First-principles data

r2SCAN meta-GGA run on Au₂SrSnCl₆ (R3̄) finished: harmonic mean of the directional hole effective masses = 2.463 m₀, maximum zone-centre vibrational frequency of the computational cell = 237.6 cm-1